DFT results

At the one-shot HSE06 on r2SCAN+rVV10 orbitals and geometries level, a free-standing (112) film of 10 cation layers cut from tetragonal (P42/nmc) ZrO2 (indexed on a 3.6 × 3.6 × 5.2 Å cell, bare) (remark: this method missed its lab check; the k-mesh can miss a band edge) shows a bulk-referenced ionization potential (average of the two surfaces) of 7.76 eV.
At the one-shot HSE06 on r2SCAN+rVV10 orbitals and geometries level, a freestanding Hf<sub>0.5</sub>Zr<sub>0.5</sub>O<sub>2</sub> membrane with (111) faces and 5 cation layers, derived from the monoclinic P21/c polymorph (ordering: alternating Hf/Zr planes, cell: 2×1, adsorbates: none) (remark: not checked against measurements; the k-mesh can miss a band edge) shows an ionisation potential averaged over the two faces of 7.88 eV, an E<sub>ea</sub> averaged over the two sides of 2.41 eV and a theoretical electronic band gap (counting any surface states) of 5.47 eV.
According to HSE06 on r2SCAN+rVV10 geometries, an isolated slab with 6 metal-atom layers built from bulk non-polar Pbcn HfO<sub>2</sub> in the (100) orientation (-1.5% biaxially strained bare slab, indexed to a 4.9 × 5.7 × 5.2 Å cell) (remark: not checked against measurements; the k-mesh can miss a band edge) has an ionisation potential averaged over the two faces of 8.35 eV, an E<sub>ea</sub> averaged over the two sides of 2.95 eV and a theoretical electronic band gap (counting any surface states) of 5.39 eV.